DFT results

Sn6CSe2 (C2/m); PET-OMat-S (machine-learned potential); bulk modulus B_0: 32 GPa
intermetallic Ba2Pd3Bi3 (Immm); HSE06; calculated band gap E_g: 0.00 eV
CaCoF6 (calcium cobalt fluoride) (R-3m), using the BaCoF6 cell parameters; HSE06; net magnetization: 0.62 μB/atom
PtCo3Pd (Imm2); HISS; net magnetization: 1.36 μB/atom
α-Ti, [0001]–[11-20] shear strain: +2.25%; SG4; calculated band gap E_g: 0.00 eV [measured: unstrained Ti (P63/mmc): band gap 0 eV (a metal, no gap)]
Sc2O3 (Pbca), +3.6% biaxial strain in the (100) plane, other dimensions held; r2SCAN (remark: doubtful); directional harmonic mean hole mass ⟨1/m_h*⟩⁻¹: 1.608 m0
EuMgBi2 (I4/mmm); r2SCAN; maximum spin magnetic moment on a single atom: 6.548 Bohr magnetons
LiNbRhTl (F-43m); MS0; atomic volume: 15.8 Å³/atom
Sr2LaTaO6 (C2/m), -1% biaxial strain in the (001) plane; HSE06; longest La–X distance (X = first-shell neighbor): 2.401 Å; relative change in the (001) interplanar spacing: 0.994 %
Sn2HfS6, sheet; HSE06; calculated direct gap E_g,dir: 2.434 eV
Sr3N2 (strontium nitride) (P-3m1); PBEsol; calculated band gap E_g: 0.00 eV
MgCd3S4 (magnesium cadmium sulfide) (R3m); r2SCAN; atomic volume: 24.7 Å³/atom